| Formula | Symmetry | Method | Remark | Formation energy [eV/atom] | experiment |
|---|---|---|---|---|---|
| SnNi2Co | P4/mmm, no. 123 | RPA@PBEsol | doubtful: it includes the strain energy of another functional's geometry | -0.07 | - |
| InBi3Te6 | R3m, no. 160 | BLYP | doubtful: it includes the strain energy of another functional's geometry | -0.17 | - |
| Ag2Au4Ca | I4/mmm, no. 139 | PET-OMAD-S (machine-learned potential) | - | -0.32 | - |
| GaAlSSe2 | Cc, no. 9 | vdW-DF3-opt1 | doubtful: it includes the strain energy of another functional's geometry | -0.78 | - |
| Al4Ni2IrPt | Pmm2, no. 25 | TPSS | doubtful: it includes the strain energy of another functional's geometry | -0.78 | - |
| ScCs3F6 | Fm-3m, no. 225 | WC | - | -3.48 | - |
| AgTl5O2Te | P4/mmm, no. 123 | GAM | - | -0.26 | - |
| Sb3Al5PAs7 | Pm, no. 6 | GGA-PBEsol | - | -0.09 | - |
| Ga4AlSb5 | Cm | GGA-PBEsol | doubtful: it relaxed to a cell whose proportions differ from the given one's by over 8% | -0.11 | - |
| SbAs3Se6 | P2_1/m, no. 11 | rev-vdW-DF2 | - | -0.15 | - |
| FrKNaBi | P-3m1 | PET-MAD-S 1.6 (machine-learned potential) | - | -0.50 | - |
| ZnRu2W | P4/mmm, no. 123 | HSE06 | - | -0.18 | - |
| GaCuSe2 | P4_2/m, no. 84 | rSCAN | - | -0.43 | GaCuSe2 (I-42d): formation enthalpy = -316.6 kJ/mol |
| Zr6Sc2SO | Fm-3m, no. 225 | r²SCAN | - | -0.97 | - |
| Sc2InTe | R-3m | r²SCAN | - | -0.84 | - |
| AuCuBa4Sb2 | P4/mmm, no. 123 | BEEF-vdW | - | -0.84 | - |